Crystal, Space group, Case, Theory, Remark, Result
TiInAuCu2Se4, P-42m, -, HSE06, -, energy of formation -0.56 eV/atom
Mn2Cl2BrI, Cm, spins parallel, optB86b-vdW+U, -, largest spin moment on one atom 4.624 μB
NbCo3Ge2, P63/mmc, -, PBEsol, -, density of states within about 0.4 eV of the Fermi level 0.722 states/eV per atom; spin polarisation near the Fermi level 3.61 %; largest spin moment on one atom 0.078 μB
Ga2In3N2Sb3, C2, -, PET-MAD-S 1.6 (machine-learned potential), -, lowest optical phonon at the zone centre (negative if imaginary) 59.97 cm⁻¹
TiMnIrRu, P-43m, -, HSE03, -, theoretical band gap 0.00 eV
Pt9LiAg2, P-3m1, +1.6% biaxial strain in the (0001) plane, SevenNet-0 (machine-learned potential), -, volume 15.9 Å³/atom
Rb3SiTe3, C2/m, -, SevenNet-0 (machine-learned potential), -, energy of formation -0.85 eV/atom
Ag2MgBaAs2O8, P-3, -, LDA, doubtful: it includes the strain energy of another functional's geometry, energy of formation -1.73 eV/atom
AlRh2Ta, P4/mmm, -, PBEsol, -, lowest optical phonon at the zone centre (negative if imaginary) 133.8 cm⁻¹
tin monosulfide, P63/mmc, at 1.5 GPa, r2SCAN, -, density of states within about 0.2 eV of the Fermi level 0.168 states/eV per atom; mean Fermi velocity 6.236 10⁵ m/s; enthalpy relative to the rocksalt structure 87.89 meV/atom
ordered Si0.5Ge0.5, I-4m2, -, PBEsol, -, energy of formation 0.22 eV/atom
ScVCr2O6, R3, -, LAK, not the ground state; doubtful: it includes the strain energy of another functional's geometry, energy of formation -2.89 eV/atom
Be2Zn3S5, R3m, "+2.4% uniaxial strain along [0001], other dimensions held", PET-OMAD-S+D3(BJ) (machine-learned potential), -, "energy relative to the unstrained cell 5.137 meV/atom; uniaxial stress, positive in tension 4.056 GPa"
AuCoBa2, R3m, on the lattice of Ba2IrAu, r2SCAN, doubtful, mean Fermi velocity 1.741 10⁵ m/s
CuInS, Pnma, -, PBEsol, -, energy of formation -0.23 eV/atom
Al2MnBa2O6, R-3m, -, SevenNet-l3i5 (machine-learned potential), -, elastic constant C11 169.4 GPa; elastic constant C12 62.99 GPa; elastic constant C13 24.37 GPa; elastic constant C33 102.2 GPa; elastic constant C44 -3.70 GPa
Al2InN2As, P3m1, -, PET-OMAD-S (machine-learned potential), without LO-TO splitting, top optical phonon 748 cm-1
MnRhCoSi, F-43m, -1% biaxial strain in the (001) plane, PBEsol, -, density 8.572 g/cm³; mean distance to the nearest neighbour 2.488 Å; shortest distance from Si to its first shell of neighbours 2.488 Å; longest distance from Si to its first shell of neighbours 2.488 Å; strain normal to the (001) plane 1.270 %
ZnAg2Hf2F14, C2/m, -, PBEsol, -, energy of formation -2.74 eV/atom
In3GaPAs3, P3m1, +0.75% biaxial strain in the (0001) plane, r2SCAN, -, lattice constant a 4.227 Å; lattice constant c 13.79 Å; density 5.215 g/cm³; mean distance to the nearest neighbour 2.552 Å; shortest distance from P to its first shell of neighbours 2.561 Å; longest distance from P to its first shell of neighbours 2.577 Å
VHfSi, P4/nmm, -, MS-B86bl, -, energy of formation -0.72 eV/atom
Ca4O2TeSe, Amm2, -, r2SCAN, -, energy of formation -2.54 eV/atom
In4GaN4Bi, R3m, -, PBEsol, -, density of states within about 0.2 eV of the Fermi level 0.129 states/eV per atom
Ag2CuSn, Fm-3m, -, r2SCAN, -, volume 17.5 Å³/atom